DFT results

[HSE] Ge3P2 (space group C2/m): calculated energy gap = 1.44 eV
[HSE] Be3AsP (space group I212121): calculated E_g (direct) = 1.27 eV
[r²SCAN] AcBa3GaSi7 (space group P-6m2, #187): E_f = -0.47 eV atom⁻¹
[r²SCAN] MnO3Sm (space group Pnma, #62) (remark: 4f moments left out): maximum local magnetic moment = 3.24 μB, saturation magnetization = 0.00 T, FM stabilisation energy against the most favourable competing order = -6 meV per magnetic atom
[HSE] Cl3CsPd (space group Ibam, #72): calculated energy gap = 3.07 eV
[r²SCAN] Ra2BaI3F3 (space group P4/nmm): high-frequency dielectric constant = 3.42, lowest optical phonon frequency = 21 cm⁻¹, maximum phonon frequency ω_max = 292 cm⁻¹
[r²SCAN] AlLiNbRh (space group F-43m, #216): cell volume per atom = 14.3 A^3/atom
[r²SCAN] Sr2HfSnO6 (space group R-3): r2SCAN high-frequency relative permittivity = 3.93
[r²SCAN] ordered Ga0.5Al0.5Se (space group R3m, #160), gap: HSE06, wavelength: 589, thickness: 500: calculated Kane energy E_P of the lowest direct interband transition = 2.88 eV
[anisotropic Eliashberg theory in r²SCAN] Be2CuPt (space group Fm-3m, #225): r2SCAN superconducting critical temperature from the anisotropic Eliashberg equations = 1.4 K
[r²SCAN] LiTc2Rh3 (space group Amm2), no spin: cell volume per atom = 13.6 A^3/atom
[r²SCAN with independent particles and HSE06's gap] Br2OTi (space group Imm2, #44), gap: HSE06, wavelength: 589, thickness: 500: spread in the absorption edge across light polarizations = 0.55 eV, absorption coefficient at 589 nm = 0.00 per μm, maximum theoretical power conversion efficiency (PCE) of a solar absorber layer 500 nm thick = 4.9 %, IPA optical dielectric constant = 4.73, V-number = 10.7
[r²SCAN+rVV10 with independent particles and r²SCAN+rVV10's gap, where absorption reaches 1 per μm] I4SiSr4 (space group C2/m, #12) (remark: by direct transitions alone, 0.14 eV above the indirect gap): photon energy at α = 1 × 10⁴ cm⁻¹ = 0.78 eV
[r²SCAN+rVV10] Ba2NI (space group P-3m1): pressure dependence of the mean index of refraction d⟨n⟩/dP = 18.80 10⁻³ per GPa, maximum stress-optic coefficient = 99.1 per TPa, maximum acousto-optic figure of merit M_2 for longitudinal waves = 42.4 10⁻¹⁵ s³/kg, Brillouin figure (n⁷p²/ρv)_max = 639.1 10⁻⁹ m² s/kg
[r²SCAN+rVV10] NbReO6 (space group C2): cell volume per atom = 17.9 A^3/atom
[GGA-PBEsol] Li3Pb2Sr (space group P6/mmm, #191): volumetric mass density = 5.68 g/cm^3, DOS(E_F) = 0.52 per eV per atom
[r²SCAN] C4MoTa3 (space group R-3m, #166): volumetric mass density = 12.80 g/cm^3, decomposition energy ΔE_d (compound minus competing phases) = 132 meV atom⁻¹, atomization energy per atom = 7.92 eV atom⁻¹, DOS(E_F) = 0.50 per eV per atom
[HSE] GaLa3O6 (space group Cmc2_1, #36): calculated energy gap = 5.51 eV
[r²SCAN+rVV10] AuCl (space group Cmme, #67): volumetric mass density = 7.91 g/cm^3, decomposition energy ΔE_d (compound minus competing phases) = 23 meV atom⁻¹, atomization energy per atom = 2.86 eV atom⁻¹; vs lab value: AuCl (I41/amd): density = 7.8 g/cm³ (293 K, pycnometry), cohesive energy = 526 kJ/mol (heats of formation)
[the learned potential PET-MAD, at its own relaxed structure and not DFT's] AcPb (space group Fm-3m): MLIP-relaxed volume = 40.91 A^3/atom, MLIP formation energy (MLIP-relaxed structures) = -0.577 eV atom⁻¹, MLIP energy above competing phases (MLIP-relaxed structures) = 134 meV atom⁻¹
[r²SCAN] I2Sn2Te (space group P-3m1, #164): calculated energy gap = 1.15 eV
[r²SCAN+rVV10] BiMg2RbTe (space group I4mm, #107): magnetization M = 0.00 μB per atom
[HSE] AgAuCl4 (space group I-4, #82): calculated energy gap = 1.97 eV
[r²SCAN] Cs2OsWO8 (space group I-42m): cell volume per atom = 21.7 A^3/atom
[time-dependent r²SCAN] Li2S4SiSr (space group I-42m, #121): main EELS peak energy (TDDFT) = 17.7 eV
[r²SCAN] BaSe4TiTl2 (space group I-42m, #121): cell volume per atom = 30.7 A^3/atom
[GGA-PBEsol] AuPt (space group P6_3/mmc, #194): ρ(300 K) = 5.7 uOhm cm; vs lab value: Au0.5Pt0.5 (alloy): resistivity = 43.5 μΩ cm (quenched single-phase solid solution, approximate maximum near 50% Au)
[HSE06+D3] Ca2Li2Se3 (space group R-3m, #166): cell volume per atom = 21.2 A^3/atom
[an optimally tuned hybrid (PBE-based)] AuH2P (space group P4_222, #93): tuned short-range Hartree–Fock exchange fraction = 32.0 %, spread Ω of the Wannier function used in the optimal tuning = 1.07 Å²
[Boltzmann equation in PET-MAD (on a structure that the potential relaxed and DFT didn't)] F6NiZn (space group P312, #149), temperature: 300: cutoff MFP giving half of the total lattice thermal conductivity at 300 K by the BTE with a machine-learned force field = 18.8 nm
[r²SCAN+rVV10] Ba(SeH)2 (space group P-1): magnetization M = 0.00 μB per atom
[r²SCAN] TlNbTe2 (space group R3m): width of the spectral range with hyperbolic behavior = 0.00 eV, CIELAB chroma C*_ab = 9, color coordinate L* = 72, colour coordinate a* = -9, b* = 2, lowest of the three principal plasma energies = 1.16 eV